Q: What does r2SCAN meta-GGA give for an O atom (bonded to 2 In and 1 Ga at 1.86 to 2.13 Å) in low-density amorphous InGaZnO4 (5.53 g/cm³) (defect-free quenched configuration #2) (remark: such values missed their lab check; a learned potential made the glass)?
A: The C_Q(¹⁷O) is 4.99 MHz and the quadrupole asymmetry parameter η is 0.72.